r2SCAN meta-GGA predicts that monoclinic Sm$_2$MnCrO$_6$ (space group #14) has a density of 7.30 g/cm³ and an energy above competing phases of 24 meV/atom.
HSE06 hybrid DFT gives hexagonal BaRhN (space group #194) a calculated band gap of 0.00 eV.
When Na3CrCl6 (P-31c) is measured, the formation enthalpy is -415.7 kcal/mol. r2SCAN meta-GGA predicts that trigonal Na$_3$CrCl$_6$ (space group #163) has a formation energy of -1.87 eV per atom.
r2SCAN meta-GGA predicts that Fe2CoH (space group Immm) has a volume of 9.2 Å³ per atom.
r2SCAN meta-GGA gives U3Fe5Ge2 (space group P4/mmm) a net magnetic moment of 1.47 μB per atom.
r2SCAN meta-GGA predicts that Na3Gd3Hg2O8 (space group C2/m) has a largest atomic moment of 6.85 μB, a magnetisation of 0.00 T and a lead of parallel spins over the best other order of -4 meV per magnetic atom.
r²SCAN+rVV10 gives Cs2RbCaCl5 (space group P4/mmm) a density of 2.90 g/cm³, an energy above competing phases of 36 meV/atom and a cohesive energy of 3.73 eV/atom.
r²SCAN+rVV10 predicts that triclinic SrPtSc$_2$S$_6$ (space group #2) has a volume of 24.1 Å³ per atom.